{"compound": "cubic V2W intermetallic", "space_group": "Fd-3m", "system": "(3 1 1) face", "method": "DFT-r2SCAN", "surface energy per unit area [J/m^2]": 3.29}
{"compound": "Ba3Sn2S3", "space_group": "I4/mmm", "method": "r2SCAN+rVV10", "volume per atom [Å³ per atom]": 31.9}
{"compound": "tetragonal Sr3Ag10S2F4", "space_group": "I4/mmm", "method": "DFT-r2SCAN", "magnetic moment [μB/atom]": 0.00}
{"compound": "orthorhombic ScPtBe intermetallic", "space_group": "Cmcm", "method": "DFT-r2SCAN", "calculated electronic band gap [eV]": 0.00}
{"compound": "monoclinic NaCa3Gd4Ti3Ta4NbO28", "space_group": "P2/m", "method": "DFT-r2SCAN", "magnetic moment [μB/atom]": 0.00}
{"compound": "Zr2CoNiGeSb", "space_group": "I212121", "system": "(101) surface, no spin", "method": "DFT-r2SCAN", "surface energy per unit area [J/m^2]": 1.97}
{"compound": "monoclinic aluminum oxide (Al2O3)", "space_group": "Cm", "method": "DFT-r2SCAN", "B0 [GPa]": 143, "observed": "Al2O3 (corundum, R-3c): bulk modulus = 253 GPa (isothermal, ruby, powder XRD)"}
{"compound": "omega-Zr(11-20) surface", "space_group": "P6/mmm", "method": "r2SCAN+D4", "surface energy per unit area [J/m^2]": 1.92, "observed": "Zr (α (hcp), P63/mmc): mean surface energy = 1.9 J/m²"}
{"compound": "tetragonal molybdenum boride (Mo2B)", "space_group": "I4/m", "method": "DFT-r2SCAN", "ρ(300 K) for 8 nm × 8 nm wire from r2SCAN [μΩ·cm]": 35.9}
{"compound": "trigonal strontium magnesium telluride (SrMg3Te4)", "space_group": "P3m1", "method": "DFT-r2SCAN", "crystal density [g/cm^3]": 3.95, "energy relative to the most stable decomposition products [meV/atom]": 82, "cohesive energy (E_coh) [eV/atom]": 3.22}
{"compound": "orthorhombic zirconium titanium oxide (ZrTi2O)", "space_group": "Cmmm", "method": "r2SCAN+rVV10", "magnetic moment [μB/atom]": 0.00}
{"compound": "orthorhombic Na3SnBi2 intermetallic", "space_group": "Pmma", "method": "r2SCAN+rVV10", "crystal density [g/cm^3]": 6.21, "energy relative to the most stable decomposition products [meV/atom]": 34, "cohesive energy (E_coh) [eV/atom]": 2.32, "DOS(EF) [per eV per atom]": 0.33}